First-principles data

According to TASK, V_O–2H complex near the interface of a-Al$_2$O$_3$ on a-SiO$_2$ (within non-crystalline Al$_2$O$_3$, 2.6 Å from interface no. 1) (remark: one site in one model; one charge is only metastable; the passivant doesn't stay bonded at the defect; includes a wider rearrangement of the stack; the same calculation in HSE06 missed its lab check) has a transition level above valence band of amorphous Al2O3 (+3/+2) of -1.37 eV.